Computed values

PBEsol ΔSCF on r²SCAN+rVV10 geometries gives a surface Ru atom (bonded to 9 Ru, and to N, Co and C of the adsorbate; level with the adsorbate-free surface's top heavy atom) beside intact adsorbed Co(CO)3(NO) on bare Ru(0001) (coverage 0.99 per nm²) (remark: its lab check passed, but had no case like this; partly dissociated, with a bond stretched by over 18%) a core-level Ru 3d5/2 binding energy (from the Fermi level, calibrated to one measured line) of 279.89 eV and a core-level Ru 3d5/2 binding-energy shift (relative to the substrate's own line) of -0.10 eV.